crystal & case & theory & remark & result \\
\hline
unsupported 6-cation-layer ZrO$_{2}$ (110) slab cleaved from the tetragonal P42/nmc phase & indexed on a 3.6 × 3.6 × 5.2 Å cell, with 1 HF taken up on each face per 26 Å² cell & PBEsol on r2SCAN+rVV10 geometries & not checked against measurements; it may have no barrier to the lower form; only metastable & surface energy σ (mean of both faces, relative to the crystal and free HF at 0 K) 0.50 J/m²; ΔE vs. bulk m-phase (P21/c) and free HF at 0 K 216.4 meV per cation; mean HF uptake energy per molecule, relative to the adsorbate-free film (negative if downhill) -2.186 eV \\
unsupported 5-cation-layer HfO$_{2}$ (101) slab cleaved from the tetragonal P42/nmc phase & indexed on a 3.6 × 3.6 × 5.2 Å cell, with 5 H2O taken up on each face per 45 Å² cell & LDA on r2SCAN+rVV10 geometries & the same calculation in r2SCAN+rVV10 missed its lab check; it may have no barrier to the lower form; only metastable & surface energy σ (mean of both faces, relative to the crystal and free H2O at 0 K) -1.08 J/m²; mean H$_{2}$O uptake energy per molecule, relative to the adsorbate-free film (negative if downhill) -1.427 eV \\
a free-standing (110) film of 6 cation layers cut from tetragonal (P42/nmc) Hf0.5Zr0.5O2 & indexed on a 3.6 × 3.6 × 5.2 Å cell, Hf and Zr in alternate planes, bare & LDA on r2SCAN+rVV10 geometries & not checked against measurements; it may have no barrier to the lower form; only metastable & surface energy σ (mean of both faces) 2.19 J/m²; energy difference E − E$_{m}$ (m: bulk monoclinic P21/c phase) 681.8 meV per cation; absolute value of the vacuum-level discontinuity across the film 0.01 eV \\
free-standing (0001) film of 6 cation layers cut from hexagonal (P-3m1) La2O3 & indexed on a 3.9 × 3.9 × 6.1 Å cell, bare & one-shot HSE06 on r2SCAN+rVV10 orbitals and geometries & not checked against measurements & surface energy σ (mean of both faces) 0.72 J/m²; energy relative to the bulk hexagonal (P-3m1) phase 200.7 meV per cation \\